An N atom (in C2H6N; bonded to 2 C, and to Si of the surface) of reacted ZrCp(NMe2)3 (split into C9H17N2Zr (on O) and C2H6N (on Si)) on dried amorphous SiO2 substrate with exposed, strained silicon sites and 1.4 × 10¹⁴ free OH groups per cm² (at a coverage of 0.69/nm²) was studied in r²SCAN on r²SCAN+rVV10 geometries (remark: one small patch, and a learned potential made the glass; the surface is metastable, as it has a lower form; other products may be lower), where its ground-state Bader charge of N equals -1.58 e, its N Bader charge (core-hole state, incl. hole charge) equals -1.33 e and its Bader electrons gained by the adsorbate upon core-hole creation (overestimates the charge transfer) equals 0.16.